Q: What does transition-state theory on rev-vdW-DF2//r2SCAN+rVV10 (no better than guessing on published processes) give for the initial uptake of bis(ethylcyclopentadienyl)ruthenium after the inhibitor bis(dimethylamino)dimethylsilane (100 Pa; a layer with a one-molecule gap in each cell wherever it stays, which leaves SiOCH with none) on bare Mo(110) versus methylated amorphous SiO2 (a model of SiOCH), with 2.8 Si-CH3 and 1.4 OH per nm² (precursor at 10 Pa) (remark: this method missed its lab check on sticking probabilities; first steps on ideal surfaces, not a film's selectivity; one patch of a glass that a learned potential made; the slab may have a lower form; this approach missed its lab check on selectivity; uptake on Mo(110) may be too high; uptake on SiOCH may be too high)?
A: The log10 of the uptake rate on Mo(110) over that on SiOCH (250 °C) is 17.8 and the log10 of the uptake rate on Mo(110) over that on SiOCH (350 °C) is 15.0.

Task: estimate the r2SCAN meta-GGA result for an extra Al atom in amorphous AlN (charge 0, mean over cells' lowest sites) (remark: a learned potential made the glass; charge or spin leaves the guest in some cells).
Answer: Bader charge of Al 1.83 e and net spin moment 1 μB

Q: What does r2SCAN+rVV10//rev-vdW-DF2 give for the reaction Ti(N(CH3)2)2Cl2* + Al(CH3)2Cl* → Ti(N(CH3)2)2Cl* + Al(CH3)2Cl2* on Al-terminated γ-TiAl(110) (remark: this method puts whole depositions too far uphill; the slab's lower magnetic state isn't used)?
A: The reaction energy (each species adsorbed separately) is 0.40 eV.

Task: estimate the scalar-relativistic MP2 result for an isolated system of one neutral lithium atom and one neutral silicon atom (lowest electronic state found, relative to the separated-atom limit) (remark: not checked against measurements).
Answer: interaction energy (2 Å apart) -1.386 eV

Q: What does r2SCAN+rVV10 give for the band of the rock of CH3 bonded to N (mixed with the antisymmetric N-C stretch of CH3 bonded to N; the 4th highest in wavenumber of 6 such; one mode per cell) at the reacting site after the step O-H* + SiMe2(NMe2)2 → O-SiMe(NMe2)2* + CH4 on amorphous SiO2 with 4.1 OH per nm² (1.5 nm² cell) (remark: such values missed their lab check in r2SCAN+rVV10; one small patch, and a learned potential made the glass; the product may have lower forms)?
A: The harmonic wavenumber is 1062 cm-1 and the harmonic wavenumber with D in place of H is 828 cm-1.

Task: estimate the LAK on r2SCAN geometries result for a Ga atom (neighbours O at 1.87, 1.88, 1.95 and 1.97 Å; nearest metal Ga at 2.87 Å; 1.78 Å from the defect) at an O vacancy (charge +1; the missing O was bonded to 3 Ga; nearest metals Ga at 1.8 Å, Ga at 1.8 Å, Ga at 2.0 Å, Ga at 3.3 Å and Ga at 3.5 Å) in amorphous In-Ga oxide (In:Ga = 1:5) (remark: a learned potential made the glass; this form is never the stable one in HSE06).
Answer: net s spin on the atom (in its PAW sphere) 0.007 electrons, net p spin on the atom (in its PAW sphere) 0.012 electrons and net d spin on the atom (in its PAW sphere) 0.007 electrons

Q: What does HSE06 hybrid DFT give for an O vacancy in amorphous In-Ga-Zn oxide (In:Ga:Zn = 10:1:1) (177-atom sample no. 4) (remark: a learned potential made the glass; not checked against measurements; a lower path may be missing)?
A: The long-range migration barrier from the deepest site (charge +2) is 1.22 eV.

Task: estimate the BEEF-vdW on rescaled rev-vdW-DF2 geometries result for a single Ru-for-Si substitution 4.5 Å deep in the Mo/Si-terminated (110) slab of tetragonal MoSi2 (remark: the same calculation in rev-vdW-DF2 missed its lab check on pure metals).
Answer: substitution energy (Ru taken from solid Ru, Si returned to solid Si) 3.13 eV

Task: estimate the optB88-vdW//rev-vdW-DF2 result for TaCl2* + NH* formation from Ta(NH)Cl2* on the (10-11) plane of ε-TaN with a terminating N layer (remark: the same calculation in rev-vdW-DF2 missed its lab check; the saddle has no imaginary mode on a rigid slab; the barrier may be far too high, as the path may not begin at the reactant's lowest pose).
Answer: activation barrier from the adsorbed reactant 0.96 eV

Q: What does dielectric-dependent r2SCAN hybrid on r2SCAN geometries give for Ga_As at the perfect screw dislocation in As1 Ga1 [F-43m, #216] (Burgers vector 1/2⟨110⟩, line along ⟨110⟩, core structure: glide set, reconstructed with a double period, one defect per 16.0 Å of line) (remark: the same calculation in r2SCAN missed its lab check in Si)?
A: The binding energy to the dislocation (positive if they attract, Fermi level at mid-gap, charge 0 at the core and -1 in the bulk) is 1.37 eV.

Q: What does rev-vdW-DF2 give for the PO adsorbate on the Ni/Si-terminated NiSi(111) facet (remark: this method missed its lab check)?
A: The formation energy (against H2O(g), PH3(g) and H2(g)) is -1.74 eV.

Task: estimate the transition-state theory on optB88-vdW//r2SCAN+rVV10 (no better than guessing on published processes) result for the initial uptake of bis(cyclopentadienyl)ruthenium after the inhibitor trimethoxy(propyl)silane (100 Pa; a layer with a one-molecule gap in each cell wherever it stays) on bare Ru(0001) vs. a-SiO2 (4.1 OH/nm²) (precursor partial pressure 10 Pa) (remark: r2SCAN+rVV10 missed its lab check on sticking probabilities; first steps on ideal surfaces, not a film's selectivity; one patch of a glass that a learned potential made; the slab has a lower form; this approach missed its lab check on selectivity; uptake on Ru(0001) is rough).
Answer: log10 of the uptake rate on Ru(0001) over that on SiO2 (250 °C) 17.2 and log10 of the uptake rate on Ru(0001) over that on SiO2 (350 °C) 14.5

Task: estimate the HSE06 on r2SCAN geometries result for a Ga atom (neighbours O at 1.78, 1.88, 1.89 and 1.92 Å; nearest metal Ga at 2.97 Å; 2.87 Å from the defect) at interstitial H (charge +1; as a hydroxyl; nearest metals Ga at 2.3 Å, Ga at 2.6 Å, In at 2.7 Å, Ga at 2.9 Å and Ga at 3.1 Å) in InGaZnO4 (amorphous, low density, 4.75 g/cm³) (remark: such values missed their lab check; a learned potential made the glass; includes a lasting rearrangement of the glass).
Answer: quadrupole coupling C_Q of ⁷¹Ga -22.1 MHz and field-gradient asymmetry η 0.22

Task: estimate the DD-PBE0 result for interstitial O in amorphous In2O3 (at a site where it rests at charge 0 as a peroxide ion, with O bonded to In at 2.12 Å, In at 2.20 Å, and O bonded to In at 2.17 Å, In at 2.21 Å, Fermi level at the conduction band minimum, against ½O2) (remark: a learned potential made the glass; not checked against measurements, and a related check on crystals missed; one site in one model).
Answer: formation energy (charge 0) 0.97 eV and formation energy (charge -2) -0.06 eV

Q: What does r2SCAN meta-GGA give for an O atom (bonded to 1 In and 2 Ga; 3.28 Å from the defect) at interstitial H (charge +1; as a hydroxyl; nearest metals In at 2.6 Å, In at 2.7 Å, In at 2.7 Å, Zn at 2.9 Å and Ga at 3.0 Å) in amorphous In-Ga-Zn oxide (In:Ga:Zn = 3:1:2) (remark: such values missed their lab check; a learned potential made the glass; the structure isn't a minimum in HSE06)?
A: The quadrupole coupling C_Q of ¹⁷O is 5.42 MHz and the field-gradient asymmetry η is 0.35.

Q: What does HSE06 + Boltzmann transport with a constant relaxation time give for Ag1 Ca2 Si3 [Fmmm, #69] (relaxed using the r2SCAN functional, a the shortest axis and c the longest) (remark: the same calculation in r2SCAN missed its lab check on Hall coefficients for a constant mean free path; the mean Hall coefficient's sign depends on the scattering that is assumed; so anisotropic that a polycrystal's value can lie far from the mean)?
A: The ordinary weak-field Hall coefficient at 295 K (negative if electron-like) (field along a) is -1.71 ×10⁻¹⁰ m³/C, the ordinary weak-field Hall coefficient at 295 K (negative if electron-like) (field along b) is -15.4 ×10⁻¹⁰ m³/C, the ordinary weak-field Hall coefficient at 295 K (negative if electron-like) (field along c) is 15.6 ×10⁻¹⁰ m³/C and the ordinary weak-field Hall coefficient at 295 K (negative if electron-like) (averaged over directions) is -0.517 ×10⁻¹⁰ m³/C.

Q: What does PBEsol + Boltzmann transport give for CsCl-type IrAl(110) with 7.9 H atoms per nm², deposited at random and annealed (mean of 2 samples, 101 Å² surface cell) (remark: the same calculation in r2SCAN missed its lab check on pure metals; a wider cell would probably scatter more)?
A: The diffuseness 1 - p of electron scattering (share of drift momentum lost, 0 if specular) is 0.417, the added resistivity times thickness per surface of a thick film (averaged over current directions) is 17.02 μΩ cm nm, the added resistivity times thickness per surface of a thick film (current along [001]) is 11.87 μΩ cm nm and the added resistivity times thickness per surface of a thick film (current along [1-10]) is 22.00 μΩ cm nm.

Q: What does r2SCAN ΔSCF on r2SCAN+rVV10 geometries give for a C atom (bonded to H, 2 C and Mg; one of 2 alike) of intact adsorbed MgCp2 on bare Mo(110) (coverage 0.89 per nm²) (remark: its lab check passed, but had no case like this; partly dissociated, with a bond stretched by over 18%)?
A: The core-level C 1s binding energy (from the Fermi level, calibrated to one measured line) is 284.24 eV.

Task: estimate the optB88-vdW//rev-vdW-DF2 result for C6H6-covered Ru/Si-terminated RuSi(110) in the CsCl structure (1.7 nm² surface supercell) (remark: not checked against measurements; at best metastable in rev-vdW-DF2; a forced packing, past saturation).
Answer: mean adsorption energy per adsorbate (negative if bound) (2.9 per nm²) 0.50 eV

Task: estimate the r2SCAN+rVV10 result for polar orthorhombic (Pca21) Hf0.5Zr0.5O2 with Gd on 12.5% of the cation sites, Ge on 6.25% of the cation sites and compensating vacancies on 3.12% of the O sites (stress-free, one quasi-random Hf13Zr13Gd4Ge2O62 cell).
Answer: effective coordination number of Ge 4.4, mean bond length of Ge 1.824 Å, effective coordination number of O 3.1 and mean bond length of O 2.104 Å

Task: estimate the r2SCAN-D4//ωB97X-D3(BJ) result for the gas-phase reaction MoOCl4 + SiH(OSiH3)3 → MoH(O)Cl3 + SiCl(OSiH3)3 (second reactant: a molecular model of a hydride; surface modeled: silica) (remark: not checked against measurements).
Answer: reaction enthalpy at 298 K -40.1 kJ/mol

Task: estimate the LC-ωPBE-D3(BJ)/SMD//B3LYP-D4 result for the aqueous-phase reaction between HF and SiCl(OH)2(NHSiH3) forming SiH3(NH2) and SiFCl(OH)2 (undissociated solutes at 1 mol L⁻¹ in pure water, no explicit solvent molecules) (remark: checked against only a few measurements; the continuum hydrates HF too weakly).
Answer: Gibbs energy of reaction at 25 °C -55.8 kJ/mol

Task: estimate the PBEsol on r2SCAN+rVV10 geometries result for Zr in place of Hf at the 180° domain wall on (010) in polar orthorhombic (Pca21) Hf0.5Zr0.5O2 (with the tetragonal pattern kept and the polar layers in register, cations ordered in planes that alternate along c, at -2% biaxial strain across the polar axis, charge 0, defect at (0, 0, 0) of the non-polar parent's cell, one defect per 53 Å² of wall) (remark: not checked against measurements).
Answer: binding energy to the wall (positive if they attract) 0.066 eV and size of its energy difference between the two domains 0.000 eV

Q: What does r2SCAN on HSE06 geometries give for Fe on the Si site in 4H-SiC (4H polytype, charge -1, spin 5/2, on the hexagonal site of Si, about C3v symmetry, nucleus: C with 3 Si at 1.84 to 1.85 Å and 1 Fe at 2.01 Å, 2.01 Å from the atom with the most spin, mean of 3 alike)?
A: The net spin on the atom (in its Voronoi cell) is 0.166 electrons.

Task: estimate the r2SCAN meta-GGA result for polar orthorhombic HfO2 (space group Pca2₁) (film orientation (111), biaxial strain -3%, switching mode uniform, path with polar and spacer layers exchanged) (remark: the same calculation in r2SCAN+rVV10 missed its lab check; real films switch at far lower fields).
Answer: intrinsic coercive field from the path's steepest slope (forward) 13.3 MV/cm and intrinsic coercive field from the path's steepest slope (backward) 16.4 MV/cm

Q: What does PBE0-D3(BJ)//ωB97X-D3(BJ) give for the gas-phase dissociation SiHI2 → SiI2 + H (remark: not checked against measurements)?
A: The bond dissociation energy at 0 K is 2.16 eV.

Task: estimate the r2SCAN+rVV10//PBE0-D3(BJ) result for the gas-phase reaction SiBr3CH3 → SiBr2CH3 + Br (remark: not checked against measurements).
Answer: reaction enthalpy at 298 K 375.8 kJ/mol

Task: estimate the optB88-vdW//rev-vdW-DF2 result for the reaction N2H4* → 2 NH2* on Ir(111) precovered with 1.9 (MeCp) per nm² (1.61 nm² surface supercell) (remark: the same calculation in rev-vdW-DF2 missed its lab check on clean surfaces' barriers).
Answer: activation barrier from the adsorbed reactant 0.32 eV and reverse activation barrier from the separately adsorbed products 1.34 eV

Task: estimate the r2SCAN meta-GGA result for a Ga atom (bonded to 4 O; 2.89 Å from the defect) at interstitial H (charge -1; as a hydroxyl; nearest metals Zn at 2.3 Å, Zn at 2.4 Å, Ga at 2.5 Å, Ga at 2.6 Å and In at 2.6 Å) in amorphous In-Ga-Zn oxide (In:Ga:Zn = 3:1:1) (remark: such values missed their lab check; a learned potential made the glass; it may ionize in a larger cell; metals trap two of the electrons, and in HSE06 such forms are almost never as stable as charge +1).
Answer: quadrupole coupling C_Q of ⁷¹Ga 20.0 MHz and field-gradient asymmetry η 0.75

Task: estimate the ωB97M-V/SMD//B3LYP-D4 result for the aqueous reaction HCl + Sn(OH)3(OGa(OH)2(H2O)) → Ga(OH)3(H2O) + SnCl(OH)3 (undissociated molecules at 1 mol/L in pure water, no explicit solvent) (remark: checked against only a few measurements).
Answer: Gibbs energy of reaction at 25 °C -56.3 kJ/mol and electronic energy of reaction -40.6 kJ/mol

Q: What does transition-state theory on ωB97M-V//r2SCAN+rVV10 with a CCSD(T) cluster correction give for the reaction Cl* + H* → HCl(g) (recombinative desorption) at the two atoms of one dimer (Ge-Cl and Ge-H) on otherwise H-covered Si0.75Ge0.25(001)-2×1, strained to the lattice of Si (−1.0%) (2.36 nm² cell) (remark: r2SCAN+rVV10 missed its lab check on barriers; one random arrangement of the alloy; the products lie above the transition state)?
A: The log10 of the rate constant of crossing the barrier in s⁻¹ (400 °C) is -1.5, the log10 of the rate constant of crossing the barrier in s⁻¹ (600 °C) is 1.9, the log10 of the rate constant of crossing the barrier in s⁻¹ (800 °C) is 4.0 and the log10 of the rate constant of crossing the barrier in s⁻¹ (1000 °C) is 5.5.

Q: What does r2SCAN on r2SCAN+rVV10 geometries give for the reaction Si-N + HF → Si-F + H-N of one molecule with one Si-N bond in a-Si4O5N2 (one representative 1.73 Å bond, attacked Si coordinated by 2 O and 2 N, leaving N by 3 Si at 131° and 131° to that bond) (remark: barely checked against measurements; a learned potential made the glass; probably about 0.2 eV too low, to judge by coupled cluster on molecules; the highest of 2 saddles; the attacked bond doesn't fully break; a higher saddle may lie on the way)?
A: The transition-state energy (relative to the free gas and the empty glass) is 0.91 eV and the activation barrier (from the molecule's lowest state beside the bond) is 1.29 eV.